DFT results

lithium- and scandium-codoped wurtzite ZnO, with 16.7% and 16.7% of cation sites occupied, respectively, no applied stress, one SQS realization with cell contents Zn$_{32}$Li$_8$Sc$_8$O$_{48}$ | HSE06 (remark: this method missed its lab check) | calculated bandgap energy (counting any defect levels) 3.00 eV